## monoclinic Bi2Te2O5(TeO3)2
r2SCANh, of the electrons alone, at long wavelengths results
optical birefringence: 0.062
refractive index (RI): 2.173
expt.: Bi2Te2O5(TeO3)2 (chekhovichite, P21): refractive index 2.5 (at 589 nm, middle principal value)

## Hg2Nb2O7 in Fd-3m
r2SCAN, of the electrons alone, at long wavelengths results
optical birefringence: 0.000
refractive index (RI): 2.626

## BaZn2O3 in Immm
r2SCANh, of the electrons alone, at long wavelengths results
optical birefringence: 0.004
refractive index (RI): 2.032

## α-Al2O3 in R-3c
r2SCANh, of the electrons alone, at long wavelengths results
optical birefringence: 0.008
refractive index (RI): 1.733
expt.: size of the birefringence 0.008 (sapphire, single crystal, at 1053 nm), refractive index 1.762 (sapphire, mean index)

## KCaBO3 in C2/c
r2SCAN0, of the electrons alone, at long wavelengths results
optical birefringence: 0.052
refractive index (RI): 1.607

## Ca2ScRuO6 in P21/c
HSE06, on the structure from r2SCAN, of the electrons alone, at long wavelengths results
optical birefringence: 0.034
refractive index (RI): 2.277

## Ca5Ge3O11 in P-1
r2SCANh, of the electrons alone, at long wavelengths results
optical birefringence: 0.029
refractive index (RI): 1.745

## PbVO3 in P4mm
HSE06, on the structure from r2SCAN, of the electrons alone, at long wavelengths results
optical birefringence: 0.028
refractive index (RI): 2.265

## Ga2TeSe2 in I41md
r2SCANh, of the electrons alone, at long wavelengths results
optical birefringence: 0.086
refractive index (RI): 2.449

## Ba2LuBiO6 in R-3
r2SCANh, of the electrons alone, at long wavelengths results
optical birefringence: 0.010
refractive index (RI): 2.063

## GaSiO3 in C2/c
r2SCANh, of the electrons alone, at long wavelengths results
optical birefringence: 0.036
refractive index (RI): 1.627

## X2-Sc2SiO5
r2SCAN0, of the electrons alone, at long wavelengths results
optical birefringence: 0.022
refractive index (RI): 1.807
expt.: refractive index 1.84 (monoclinic C2/c, single crystal, middle principal value)

## LaCr3(BO3)4 in R32
HSE06, on the structure from r2SCAN+U, of the electrons alone, at long wavelengths results
optical birefringence: 0.094
refractive index (RI): 1.935

## Sr2Ge3O8 in C2/m
r2SCANh, of the electrons alone, at long wavelengths results
optical birefringence: 0.071
refractive index (RI): 1.813

## Na2AgP in Cmcm
r2SCAN, of the electrons alone, at long wavelengths results
optical birefringence: 0.962
refractive index (RI): 2.979

## SrGaTaO5 in C2/c
r2SCANh, of the electrons alone, at long wavelengths results
optical birefringence: 0.052
refractive index (RI): 1.926

## In2GeTe4 in I-4
r2SCAN, of the electrons alone, at long wavelengths results
optical birefringence: 0.012
refractive index (RI): 3.291

## MgZn4S5 in P3m1
HSE06, of the electrons alone, at long wavelengths results
optical birefringence: 0.002
refractive index (RI): 2.192

## SrZn2O3 in Immm
HSE06, of the electrons alone, at long wavelengths results
optical birefringence: 0.035
refractive index (RI): 1.967

## InGa3O6 in Cm
r2SCAN, of the electrons alone, at long wavelengths results
optical birefringence: 0.055
refractive index (RI): 1.970

## PbNd2Si2Se8 in C2/c
r2SCAN, of the electrons alone, at long wavelengths results
optical birefringence: 0.119
refractive index (RI): 2.697

## Th2N2S in P-3m1
r2SCANh, of the electrons alone, at long wavelengths results
optical birefringence: 0.008
refractive index (RI): 2.591

## chalcopyrite MgSnAs2
r2SCANh, of the electrons alone, at long wavelengths results
optical birefringence: 0.114
refractive index (RI): 3.006

## FeSbO4 in Cmmm
HSE06, on the structure from r2SCAN+U, of the electrons alone, at long wavelengths results
optical birefringence: 0.191
refractive index (RI): 2.158

## Sn3WO6 in R3
r2SCAN, of the electrons alone, at long wavelengths results
optical birefringence: 0.028
refractive index (RI): 2.497

## Ag2HgGeTe3S in Cm
r2SCAN, of the electrons alone, at long wavelengths results
optical birefringence: 0.661
refractive index (RI): 3.467

## YBiO4 in P2_1/c
r2SCANh, of the electrons alone, at long wavelengths results
optical birefringence: 0.103
refractive index (RI): 2.202

## Cs2ZrO3 in Cmcm
PBE0, of the electrons alone, at long wavelengths results
optical birefringence: 0.056
refractive index (RI): 1.785

## cubic BAs in F-43m
r2SCAN, of the electrons alone, at long wavelengths results
optical birefringence: 0.000
refractive index (RI): 3.053
expt.: refractive index 3.29 (zincblende, 298 K)

## BaCuScS3 in Cmcm
r2SCAN, of the electrons alone, at long wavelengths results
optical birefringence: 0.275
refractive index (RI): 2.622

## Ca2Ti3O8 in C2/m
r2SCANh, of the electrons alone, at long wavelengths results
optical birefringence: 0.294
refractive index (RI): 2.050

## otavite (CdCO3)
r2SCAN, of the electrons alone, at long wavelengths results
optical birefringence: 0.221
refractive index (RI): 1.769
expt.: refractive index 1.612 (otavite, calcite type, at 589 nm, along c)